Calculated properties

CH3OH(ad) → CH2OH(ad) + H(ad) on EtCp/Ir(111) (EtCp precoverage 1.9 × 10¹⁴ cm⁻²), slab cell with a surface area of 1.61 nm² / harmonic transition-state theory on RPBE//rev-vdW-DF2 (remark: the reactant is unbound in this method, so this means little) / decadic logarithm of the forward rate coefficient in s⁻¹ at 200 °C 4.2 / decadic logarithm of the forward rate coefficient in s⁻¹ at 300 °C 5.5 / decadic logarithm of the forward rate coefficient in s⁻¹ at 400 °C 6.5